compound & system & functional & remark & result \\
\hline
isolated slab with 8 metal-atom layers built from bulk ferroelectric Pca21 ZrO$_2$ in the (110) orientation & polarization along c, NH$_3$ adsorbed on both sides, 1 per side per 37 Å² surface cell & r²SCAN+rVV10 & not checked against measurements & surface energy (mean of both faces, relative to the crystal and free NH3 at 0 K) 1.22 J/m2; energy relative to the bulk monoclinic (P21/c) phase and free NH3 at 0 K 389.8 meV per cation; energy of the crystal that it was cut from relative to the bulk monoclinic (P21/c) phase 34.8 meV per cation; energy change from the bare film (per NH3 taken up, negative if favorable) -1.533 eV \\
a free-standing (100) film of 3 cation layers cut from monoclinic (P21/c) HfO2 & bare & PBEsol on r²SCAN+rVV10 geometries & not checked against measurements; it may have no barrier to the lower form; only metastable & surface energy (mean of both faces) 2.19 J/m2; energy relative to the bulk monoclinic (P21/c) phase 1236.9 meV per cation; magnitude of the difference between its faces' vacuum levels 1.05 eV \\